Simulation summary

Cu₂InO₄Sc (P3̄m1), -2% uniaxial strain along [1-100] by MACE-MPA-0+D3(BJ) (machine-learned potential) => strain-induced change in total energy 2.549 meV atom⁻¹, axial stress under uniaxial loading (tensile positive) -3.024 GPa
Nb₂O₈TaV (Pm), +2.25% shear strain between [010] and [100] by MACE-MPA-0 (machine-learned potential) => strain-induced change in total energy 1.218 meV atom⁻¹, shear stress component 1.434 GPa
GeO₈Si₂Sn (Imm2), +2% biaxial strain in the (010) plane by rigid-ion Morse (force field) => strain-induced change in total energy 14.01 meV atom⁻¹, mean biaxial stress (tension positive) 11.23 GPa
rutile titanium dioxide, +3% biaxial strain in the (110) plane by LDA => strain-induced change in total energy 33.06 meV atom⁻¹, mean biaxial stress (tension positive) 16.80 GPa
SnO, sheet, -0.5% biaxial strain in its plane by PBE => strain-induced change in total energy 0.216 meV atom⁻¹, mean in-plane 2D stress (positive = tensile) -0.220 N/m
rhenium trioxide (P6₃22), +3% biaxial strain in the (0001) plane by PBEsol (remark: doubtful) => strain-induced change in total energy 19.11 meV atom⁻¹
CrMnSi₂ (P2₁), +3% uniaxial strain along [010] by SevenNet-l3i5 (machine-learned potential) => strain-induced change in total energy 6.295 meV atom⁻¹, axial stress under uniaxial loading (tensile positive) 5.615 GPa
MoS₆W₂ (Cm), +2.4% biaxial strain in the (001) plane by CHGNet 0.3.0+D3(BJ) (machine-learned potential) => strain-induced change in total energy 5.795 meV atom⁻¹, mean biaxial stress (tension positive) 2.187 GPa
HfTiVN3 (I4mm), +2.4% biaxial strain in the (001) plane by PET-OMat-S (machine-learned potential) => strain-induced change in total energy 20.84 meV atom⁻¹, mean biaxial stress (tension positive) 12.63 GPa
Si₄TaTi (F222), +1.5% uniaxial strain along [100] by PET-OMat-S (machine-learned potential) => strain-induced change in total energy 2.984 meV atom⁻¹, axial stress under uniaxial loading (tensile positive) 4.359 GPa
WO3 (Pm-3m), -4.5% uniaxial strain along [001] by PBE => strain-induced change in total energy 63.02 meV atom⁻¹, axial stress under uniaxial loading (tensile positive) -34.46 GPa
LaN₂OTa (Fmmm), +2% uniaxial strain along [010], other dimensions held by r2SCAN => strain-induced change in total energy 5.704 meV atom⁻¹, axial stress under uniaxial loading (tensile positive) 7.146 GPa
Na2Zn2SiSe (P4mm), -1.5% biaxial strain in the (001) plane by PET-OMAD-S (machine-learned potential) => strain-induced change in total energy 2.141 meV atom⁻¹, mean biaxial stress (tension positive) -1.230 GPa
CdSeTeZn (P3m1), -0.8% uniaxial strain along [11-20] by Stillinger-Weber (force field) => strain-induced change in total energy 0.379 meV atom⁻¹, axial stress under uniaxial loading (tensile positive) -0.540 GPa
CaHgOS (P6₃mc), +1.6% biaxial strain in the (0001) plane, other dimensions held by LDA => strain-induced change in total energy 5.023 meV atom⁻¹, mean biaxial stress (tension positive) 2.563 GPa
MoSn₂ (P6₂22), +1.6% biaxial strain in the (0001) plane by SevenNet-l3i5 (machine-learned potential) (remark: doubtful: it relaxed to a cell whose proportions differ from the given one's by over 8%) => strain-induced change in total energy 1.536 meV atom⁻¹, mean biaxial stress (tension positive) 0.711 GPa
BaK₂MgO₈P₂ (P3̄m1), -1.5% biaxial strain in the (0001) plane, other dimensions held by PBEsol => strain-induced change in total energy 5.007 meV atom⁻¹, mean biaxial stress (tension positive) -3.733 GPa
rock-salt AgCl (Fm-3m), +3% biaxial strain in the (110) plane by vdW-DF => strain-induced change in total energy 4.142 meV atom⁻¹, mean biaxial stress (tension positive) 0.920 GPa
Al₄NbSb₄Sc₂V (C222), -1.6% biaxial strain in the (010) plane by MACE-MPA-0 (machine-learned potential) => strain-induced change in total energy 5.769 meV atom⁻¹, mean biaxial stress (tension positive) -3.055 GPa
Hf₂O₈TiZr (C222), +4.5% biaxial strain in the (001) plane, other dimensions held by PBEsol => strain-induced change in total energy 59.78 meV atom⁻¹, mean biaxial stress (tension positive) 15.10 GPa
S₃TeZn₄ (Cm), -1% biaxial strain in the (001) plane by Stillinger-Weber (force field) => strain-induced change in total energy 1.894 meV atom⁻¹, mean biaxial stress (tension positive) -1.354 GPa
Cd₂S₅SeTe₂Zn₆ (Cmm2), +2% biaxial strain in the (001) plane by Stillinger-Weber (force field) => strain-induced change in total energy 7.010 meV atom⁻¹, mean biaxial stress (tension positive) 2.310 GPa
Al₃Au₂Co₂In₃ (Pm), -1.2% biaxial strain in the (001) plane by MACE-MPA-0 (machine-learned potential) => strain-induced change in total energy 2.637 meV atom⁻¹, mean biaxial stress (tension positive) -1.976 GPa
Al₃GaN₄ (Pm), -2% uniaxial strain along [100] by PET-MAD-S 1.6 (machine-learned potential) => strain-induced change in total energy 4.401 meV atom⁻¹, axial stress under uniaxial loading (tensile positive) -6.504 GPa